Computed values

According to scalar-relativistic r²SCAN, an isolated neutral Be–Xe atom pair (unrestricted formalism, lowest electronic state obtained) has an expectation value of the total spin-squared operator S² at r = 0.125 Å of 2.01, an expectation value of the total spin-squared operator S² at r = 0.15 Å of 2.00, an expectation value of the total spin-squared operator S² at r = 0.2 Å of 2.00, an expectation value of the total spin-squared operator S² at r = 0.25 Å of 2.01, an expectation value of the total spin-squared operator S² at r = 0.3 Å of 2.01 and an expectation value of the total spin-squared operator S² at r = 0.35 Å of 2.00. According to scalar-relativistic r²SCAN, an isolated neutral P–Pt atom pair (unrestricted formalism, lowest electronic state obtained) has an expectation value of the total spin-squared operator S² at r = 0.6 Å of 0.76, an expectation value of the total spin-squared operator S² at r = 0.7 Å of 0.76, an expectation value of the total spin-squared operator S² at r = 0.8 Å of 0.76, an expectation value of the total spin-squared operator S² at r = 0.9 Å of 3.76, an expectation value of the total spin-squared operator S² at r = 1 Å of 3.76 and an expectation value of the total spin-squared operator S² at r = 1.1 Å of 3.76. According to scalar-relativistic r²SCAN, an isolated neutral He–Y atom pair (unrestricted formalism, lowest electronic state obtained) has an expectation value of the total spin-squared operator S² at r = 3.5 Å of 1.20. According to scalar-relativistic r²SCAN, an isolated neutral Lu–Pt atom pair (unrestricted formalism, lowest electronic state obtained) has an expectation value of the total spin-squared operator S² at r = 1 Å of 0.77, an expectation value of the total spin-squared operator S² at r = 1.1 Å of 0.76, an expectation value of the total spin-squared operator S² at r = 1.2 Å of 0.76, an expectation value of the total spin-squared operator S² at r = 1.3 Å of 0.75, an expectation value of the total spin-squared operator S² at r = 1.4 Å of 0.75 and an expectation value of the total spin-squared operator S² at r = 1.5 Å of 0.75. According to scalar-relativistic r²SCAN, an isolated neutral N–Pb atom pair (unrestricted formalism, lowest electronic state obtained) has an expectation value of the total spin-squared operator S² at r = 1.8 Å of 0.80 and an expectation value of the total spin-squared operator S² at r = 2 Å of 0.86. According to scalar-relativistic r²SCAN, an isolated neutral S–Ge atom pair (unrestricted formalism, lowest electronic state obtained) has an expectation value of the total spin-squared operator S² at r = 0.2 Å of 2.00, an expectation value of the total spin-squared operator S² at r = 0.25 Å of 2.00, an expectation value of the total spin-squared operator S² at r = 0.3 Å of 0.00, an expectation value of the total spin-squared operator S² at r = 0.35 Å of 2.01, an expectation value of the total spin-squared operator S² at r = 0.4 Å of 2.01 and an expectation value of the total spin-squared operator S² at r = 0.45 Å of 2.01. At the scalar-relativistic r²SCAN level, an isolated neutral N–Xe atom pair (unrestricted formalism, lowest electronic state obtained) shows an expectation value of the total spin-squared operator S² at r = 1.1 Å of 0.75, an expectation value of the total spin-squared operator S² at r = 1.2 Å of 0.75, an expectation value of the total spin-squared operator S² at r = 1.3 Å of 0.76, an expectation value of the total spin-squared operator S² at r = 1.4 Å of 0.76, an expectation value of the total spin-squared operator S² at r = 1.5 Å of 0.76 and an expectation value of the total spin-squared operator S² at r = 1.6 Å of 0.76. At the scalar-relativistic r²SCAN level, an isolated neutral Ag–Sb atom pair (unrestricted formalism, lowest electronic state obtained) shows an expectation value of the total spin-squared operator S² at r = 1.4 Å of 2.01, an expectation value of the total spin-squared operator S² at r = 1.5 Å of 2.01, an expectation value of the total spin-squared operator S² at r = 1.6 Å of 2.01, an expectation value of the total spin-squared operator S² at r = 1.8 Å of 2.01, an expectation value of the total spin-squared operator S² at r = 2 Å of 2.01 and an expectation value of the total spin-squared operator S² at r = 2.2 Å of 2.01.